DFT results

## LiScO2 (R-3m)
DFT (PBEsol) results
volume: 12.4 Å3/atom

## BAlN<sub>2</sub> (Pca2<sub>1</sub>, no. 29), (001) in-plane biaxial strain of -1.5%
r2SCAN meta-GGA results
unit cell dimension a: 4.738 Å
b-axis length: 5.791 Å
lattice parameter c: 4.496 Å
mass per unit volume: 3.543 g/cc
nearest-neighbor distance averaged over all atoms: 1.646 Å
shortest bond length from B to its first coordination sphere: 1.575 Å

## Si<sub>6</sub>CSn<sub>4</sub>Ge (P1, no. 1), (010) in-plane biaxial strain of -1.5%
PET-MAD-S 1.6 (machine-learned potential) results
volume: 22.0 Å3/atom

## V<sub>4</sub>ZrHf (Cm, no. 8), fixed ZrTaV<sub>4</sub> cell
optPBE-vdW results
calculated E<sub>g</sub>: 0.00 eV